Calculated properties

Within HSE06+SOC, electron carriers in lithium pyroarsenate (Li₄As₂O₇) [P-1, no. 2] is found to have a maximum power factor divided by relaxation time at 300 K of 3.2 ×10¹⁰ W/(m K² s), a maximum power factor divided by relaxation time at 600 K of 8.8 ×10¹⁰ W/(m K² s) and a maximum power factor divided by relaxation time at 900 K of 16 ×10¹⁰ W/(m K² s).